Calculated properties

According to PBEsol, the (010) facet of Ba$_{2}$Au$_{2}$Sn (space group #71) (9.6 Å thick film) has a surface energy of 0.58 J/m².